Computed values

- Ca3MgCdO5 (space group P1): HSE06 with spin-orbit coupling where it matters, at 300 K electron density-of-states effective mass (HSE06) 0.38 m_0
- Au3 Pb7 Pt7 Sc3 Sn3 Zr7 (space group R3m): r2SCAN+rVV10 shear modulus 57 GPa, Young's modulus (Y) 150 GPa
- H1 Np1 O1(0001) surface (space group R-3m): DFT (r2SCAN) (remark: on (0001), next to Np) r2SCAN H2(g) dissociative chemisorption barrier 1.61 eV, final-state energy for H2 dissociation onto adjacent sites (r2SCAN) 0.89 eV, TS energy for H2 bond scission calculated with the r2SCAN meta-GGA 1.61 eV
- Mg4 O5 Zn1 (space group Cmc2_1): hybrid DFT (HSE06) calculated direct band gap 4.42 eV, density 3.41 g/cc, ΔE vs. competing phases 72 meV/atom
- Ge2 Na1 O12 Sr3 Ta2 (space group Pn-3m): DFT (r2SCAN) (remark: the magnetic order is undecided) magnetic moment 0.05 μB/atom
- Al1 Mn9 (space group P2_1): DFT (r2SCAN) shear modulus 66 GPa, Young's modulus (Y) 153 GPa
- Cu2AuO4 (space group C2/c): r2SCAN+U+rVV10 density 8.46 g/cc
- Ga14 La3 Pb2(001) surface (space group I4/mmm): the study of adsorption in HSE06+D4 (starting from r2SCAN's structures) O* adsorption energy ΔE_ads (hybrid DFT, HSE06+D4) 0.81 eV
- NaPO3 (sodium metaphosphate) (space group I4_1/a): hybrid DFT (HSE06) calculated direct band gap 7.31 eV
- K1 Pd2 (space group Fd-3m), interstitial hydrogen atom (H_i): DFT (r2SCAN) binding energy of a single interstitial H atom 0.66 eV, excess volume of the cell with one added H atom over the pristine cell 7.8 Å3, change in the cell's net magnetic moment due to a single hydrogen interstitial 0.00 Bohr magnetons
- Al4 Ba1 Co1 (space group Pmma): DFT (r2SCAN) density 4.10 g/cc, ΔE vs. competing phases 60 meV/atom, cohesive energy (E_coh) 3.86 eV/atom, electronic DOS g(E_F) 0.44 per eV per atom
- Bi1 In2 Sb1 (space group I-42d): r2SCAN+rVV10 formation energy per atom -0.12 eV/atom
- Co2 Ir1 Ta1 (space group I4/mmm): DFT (r2SCAN) largest site-resolved magnetic moment 1.19 Bohr magnetons, μ_0M_s 0.19 T, magnitude of the spin polarisation P at the Fermi energy 29 %, energy gain of the FM state over the most stable alternative spin configuration -8 meV per magnetic atom
- Al13 Na1 Te20 Zn1 (space group P1), neutral missing aluminum atom (v_Al), Al-rich: DFT (r2SCAN) formation energy E_f 1.50 eV
- BeMoO4 (beryllium molybdate) (space group Pm-3n): DFT (r2SCAN) density 2.02 g/cc, ΔE vs. competing phases 21 meV/atom, cohesive energy (E_coh) 5.82 eV/atom
- Al1 Hf1 Ni1(110) surface (space group Imma), spin polarisation off: DFT (r2SCAN) E_surf 2.14 J/m^2
- Hg2 In3 S12 Sc1 Sn2 (space group C2/m), interstitial silver atom (Ag_i): r2SCAN+rVV10 (remark: may include the filling of a band) binding energy of a single interstitial Ag atom 0.06 eV
- Sr2LuCu4O8 (space group Cmmm), (010) surface: RPBE O adsorption energy (RPBE) 2.46 eV
- Al2 Ca1 Pt3 (space group P6/mmm), neutral missing platinum atom (v_Pt): r2SCAN with the RPA's correction Pt vacancy formation energy with RPA correction 2.47 eV
- K6BaTh6F30 (space group R-3): DFT (r2SCAN) magnetic moment 0.00 μB/atom
- Ba3 In2 O4 Y1 (space group P2_1/m): DFT (r2SCAN) formation energy per atom -2.43 eV/atom
- Li5Al3Se6Br2 (space group I-43m): r2SCAN+rVV10 cell volume per atom 23.1 Å³/atom
- Zr30In4BCBi18 (space group Pmc21): DFT (r2SCAN) formation energy per atom -0.49 eV/atom
- O20 Rb7 Ti8 (space group P2_1/m): DFT (r2SCAN) (remark: the magnetic order is undecided) largest site-resolved magnetic moment 0.22 Bohr magnetons, μ_0M_s 0.02 T, energy gain of the FM state over the most stable alternative spin configuration 0.0 meV per magnetic atom